DFT results

* single Ca adatom on the Ca-terminated (311) surface of C15-Al2Ca, unreconstructed surface, lowest-energy termination: PBEsol + transition-state theory with r2SCAN vibrations (remark: the same calculation in r2SCAN missed its lab check on pure metals' adatoms; this ideal face wouldn't be stable in equilibrium) log10 of the defect's own diffusion coefficient in cm²/s at 300 °C (along [0-11]) -9.8
* EtCpH* on Ru(10-15), EtCpH: 1-ethylcyclopentadiene: detailed balance with unit sticking on rev-vdW-DF2 (remark: this method missed its lab check on binding energies) log10 of the desorption rate constant in s⁻¹ (200 °C) -13.5, log10 of the desorption rate constant in s⁻¹ (300 °C) -7.9, log10 of the desorption rate constant in s⁻¹ (400 °C) -4.0
* rearranged bare monoclinic HfO2(001) after replacement of 2.8 O/nm² with 2 Br each, 1.05 nm² supercell: HSE06//r2SCAN+rVV10 (remark: a rebuilt layer, which a real surface needn't reach) highest occupied level of the slab's upper half (relative to vacuum) -7.99 eV, lowest unoccupied level of the slab's upper half (relative to vacuum) -3.12 eV
* gaseous Cu(CO)3, name: tricarbonylcopper: B2GP-PLYP-D3(BJ)//ωB97X-D3(BJ) (remark: not checked against measurements) vertical ionization energy 6.12 eV, adiabatic ionization energy 6.11 eV, vertical electron affinity 0.86 eV, adiabatic electron affinity 1.08 eV, anion vertical detachment energy 1.08 eV
* the gas-phase dissociation SiMe3Br → SiMe2Br + CH3: r2SCAN-D4//ωB97X-D3(BJ) (remark: not checked against measurements) bond dissociation energy at 0 K 3.60 eV
* the gas-phase dissociation TiOI → TiO + I: CCSD(T)//ωB97X-D3(BJ) (remark: not checked against measurements; some of this molecule's thresholds have a large triples correction) bond dissociation energy at 0 K 3.27 eV
* gaseous CHF2Br, name: bromodifluoromethane: r2SCAN-D4//ωB97X-D3(BJ) (remark: not checked against measurements) adiabatic electron affinity (the anion is in loosely held pieces) 0.94 eV
* amorphous Si2N2O surface bearing 1.7 NH2 groups, 3.4 OH groups and 3.4 NH groups per square nanometer, etch step (*NH)2(*O)SiF + H2O(g) → (*NH)(*O)SiF(OH) + *NH2 (H2O breaking the Si-N back bond), site: Si, initial bonds (Å): F 1.59, O 1.64, N 1.69, N 1.71, bond broken: 1.71 Å, cell area: 1.18 nm²: RPBE//r2SCAN+rVV10 (remark: r2SCAN+rVV10 missed its lab check on barriers; its edge-sharing tetrahedra may be unusually reactive; one patch of a glass that a learned potential made; one site of one small amorphous model; the surface is metastable, as it has a lower form) activation barrier (from the adsorbed state) 1.33 eV, transition-state energy (relative to the separated reactants) 1.27 eV, reverse barrier 1.62 eV